Calculated properties

According to PBEsol ΔSCF on HSE06 geometries, an As atom (bonded to 4 Al at 2.46 Å; 2.1 Å into the AlAs from the interface) in a stack of pseudomorphic AlAs layer on a GaAs(001) substrate (remark: atoms' shifts narrowly missed their lab check; one small model of the interface; includes this model's interface dipole) has an As 3d binding energy shift relative to the average inside the GaAs layer of -0.12 eV, an initial-state As 3d CLS (vs. GaAs interior average) of -0.35 eV and a final-state (relaxation) component of the As 3d chemical shift referenced to the mean peak position inside the GaAs of 0.23 eV. According to r²SCAN ΔSCF, a Zn atom (neighbours O at 1.99, 2.02 and 2.16 Å; H at 1.72 and 1.96 Å; nearest metal In at 2.87 Å; 1.72 Å from the defect) at an O vacancy holding two H (charge 0; as two H on metals; the missing O was bonded to 3 In and 1 Zn; nearest metals In at 1.8 Å, Zn at 2.0 Å, In at 2.2 Å, In at 2.6 Å and Ga at 3.5 Å) in a-InGaZnO$_{4}$ (remark: not checked against measurements; a learned potential made the glass; includes a lasting rearrangement of the glass) has a Zn 2p XPS binding energy shift vs. the mean over Zn atoms in the defect-free film of 0.65 eV. According to rev-vdW-DF2//r²SCAN+rVV10, the reaction SiH3CH3(g) → SiH2CH3* + H* (dissociative adsorption) at the two atoms of one dimer (bare Si and bare Si) on clean Si0.5Ge0.5(001)-2×1, strained to the lattice of Si (−2.0%) (2.36 nm² cell) (remark: not checked against measurements; one random arrangement of the alloy) has an adsorption energy prior to reaction, negative for binding of -0.43 eV and an energy change on going from the separated reactants to the product of -2.01 eV. According to CCSD(T)//PBE0-D3(BJ), the gas-phase reaction InMe2(OiPr) + NH3 → InMe(NH2)(OiPr) + CH4 (remark: not checked against measurements; the barrier from the reactants' complex may be much higher) has an enthalpy of activation, ΔH‡, at T = 298 K for a single step, with separated reactants as the zero of enthalpy of 89.9 kJ mol⁻¹. At the r²SCAN level, an O atom (bonded to 1 In, 1 Ga and 2 Zn; 2.43 Å from the defect) at an O vacancy holding one H (charge -1; as H on metal; the missing O was bonded to 1 In and 2 Ga; nearest metals Ga at 1.8 Å, Ga at 1.8 Å, In at 2.1 Å, Ga at 3.6 Å and Ga at 3.6 Å) in amorphous In-Ga-Zn-O (In:Ga:Zn = 2:3:1) (remark: such values missed their lab check; a learned potential made the glass; it may ionize in a larger cell; metals trap two of the electrons, and in HSE06 such forms are almost never as stable as charge +1) shows an electric quadrupole coupling constant C_Q of the O-17 nucleus of 4.10 MHz and a η$_{Q}$ of 0.37. According to rev-vdW-DF2//PBE0-D3(BJ), the gas-phase reaction Al(CH3)2I → Al(CH2)I + CH4 (remark: the same calculation in ωB97M-V missed its lab check on main-group barriers) has a ΔH‡ at 298 K for one step of 298.4 kJ mol⁻¹. At the DD-PBE0 on HSE06 geometries level, B on Si's site next to Ga on Si's site in diamond cubic Si (Fd-3m) (charge -1, spin 1/2, about C3v symmetry, nucleus: Si with 4 Si at 2.36 Å, 6.47 Å from the atom with the most spin, mean of 3 alike) (remark: probably depends on the cell's size) shows an atomic spin population (Voronoi partitioning) of 0.011 electrons. According to r²SCAN+rVV10, atomic O adsorbed on diamond(111), with one H on each top C atom (coverage of 1.14 × 10¹⁴ cm⁻²) (remark: the gap nearly closes, so it's sensitive to the cell and method; at best metastable, as a reacted form is lower in r2SCAN+rVV10) has an energy cost of deforming the surface to its adsorbed geometry of 0.01 eV, an E$_{int}$ between the deformed adsorbate and surface of -0.43 eV, a nonlocal vdW term of the adsorption energy of -0.06 eV, a zero-point vibrational energy difference upon adsorption of 0.01 eV and a harmonic wavenumber of the highest-frequency adsorbate mode of 124 cm^-1. According to r²SCAN-D4//ωB97X-D3(BJ), the reaction of SiCl(CH$_{3}$)$_{3}$ with N$_{2}$H$_{4}$ to form Si(CH$_{3}$)$_{3}$(NHNH$_{2}$) and HCl in the gas phase has a Δ$_{r}$H(298 K) of 55.4 kJ mol⁻¹. According to RPBE//PBE0-D3(BJ), the gas-phase reaction IrF5 → IrF4 + F (remark: not checked against measurements) has a Δ$_{r}$H(298 K) of 195.8 kJ mol⁻¹. According to r²SCAN, Cl replacing Ni at the coincidence interface between NiAl(110) and Ru(0001) (substituting on the most compressed Ni site, one solute atom per 0.93 nm², matched at 8:15 surface cells, rotated by 30°, Ru strained by -0.2% and -2.2%) (remark: not checked against measurements; an idealized interface, with no sites tried inside the Ru) has a solute segregation energy, referenced to a substitutional site in bulk NiAl (negative values favour segregation) of -0.29 eV. At the B2GP-PLYP-D3(BJ)//ωB97X-D3(BJ) level, the gas-phase dissociative ionization e⁻ + RhCp(thf) → RhCp⁺ + THF + 2 e⁻ (thf: tetrahydrofuran) (remark: not checked against measurements) shows a thermochemical reaction threshold ΔE(0 K) of 7.27 eV. At the a collision-limit estimate on r²SCAN-D4//PBE0-D3(BJ) with Lindemann falloff level, the gas-phase reaction RuOF → RuF + O (remark: not checked against measurements; a ground state's spin is unsure; spin-orbit coupling is treated only roughly) shows an upper bound on the rate constant as log10(k/s⁻¹), 300 °C, 100 Pa N$_{2}$ of -38.7. According to HSE06, F_O in amorphous In-Ga-Zn-O (In:Ga:Zn = 1:4:1) (site: O, original coordination: 3 Ga (1.83, 1.87, 1.97 Å), Fermi level: CBM, reference states: ½F$_{2}$ and ½O$_{2}$) (remark: a learned potential made the glass; not checked against measurements; one site in one model; the ion has left its site, so it's more like an interstitial near a neutral vacancy) has an E^f (q = -1) of 0.76 eV. According to r²SCAN+rVV10 on r²SCAN geometries, amorphous HfO$_{2}$ with one added Rh atom (charge state 0, averaged over the lowest-energy site in each cell) (remark: not checked against measurements; a learned potential made the glass; the glass settled further in some cells) has an incorporation energy with respect to bulk Rh of 2.16 eV and a dissolution energy with respect to a free Rh atom of -3.63 eV. At the HSE06 on r²SCAN+rVV10 geometries level, tetragonal (P42/nmc) ZrO2 with Y on 6.25% of the cation sites and compensating vacancies on 1.56% of the O sites (clamped to the polar phase's (111) plane at -3% biaxial strain, in its own lowest orientation, one quasi-random Zr30Y2O63 cell) (remark: not checked against measurements; the tetragonal cell is distorted, and is tetragonal only on average) shows a calculated VBM–CBM gap (counting any defect levels) of 5.7 eV.